[r2SCAN] PtNi2B (Cmcm): atomic volume = 10.4 Å^3/atom
[SevenNet-0 (machine-learned potential)] Sr3STeSe (P2/m): atomic volume = 32.4 Å^3/atom
[PET-OMat-S (machine-learned potential)] Rb2PbGe2Se4 (C2/m, no. 12): atomic volume = 31.4 Å^3/atom
[MACE-MPA-0 (machine-learned potential)] Y4NiRu3Ga (Cm): atomic volume = 20.8 Å^3/atom
[MACE-MPA-0 (machine-learned potential)] Ta5Ru3 (P4/mmm, no. 123): atomic volume = 16.4 Å^3/atom
[r2SCAN] VMn2Co (Fm-3m, no. 225) (remark: doubtful): atomic volume = 12.5 Å^3/atom
[PET-MAD-S 1.6 (machine-learned potential)] Zn2SnSeS3 (Cm, no. 8): atomic volume = 23.2 Å^3/atom
[PET-OMat-S (machine-learned potential)] TiV4Mo (Cmmm, no. 65): atomic volume = 14.4 Å^3/atom
[PBEsol] Ba3SrCu2O6 (C2) (remark: doubtful: it relaxed to a cell whose proportions differ from the given one's by over 8%): atomic volume = 16.0 Å^3/atom
[r2SCAN] Sc3InSi4O14 (R-3m, no. 166): atomic volume = 9.3 Å^3/atom
[PET-OMAD-S (machine-learned potential)] Pd8GaTe2 (P-1, no. 2): atomic volume = 16.3 Å^3/atom
[PBEsol] Nb2Rh3Zn (P4/mmm, no. 123): atomic volume = 14.7 Å^3/atom
[HSE06] Lu2ZrO5 (Cmcm, no. 63): atomic volume = 15.0 Å^3/atom
[PBEsol] Ba3Ag7In2 (R-3m, no. 166): atomic volume = 24.2 Å^3/atom
[MS2] In2B2As3Sb (P1, no. 1): atomic volume = 20.9 Å^3/atom
[rVV10] Ga2SeS (P2/m, no. 10): atomic volume = 24.1 Å^3/atom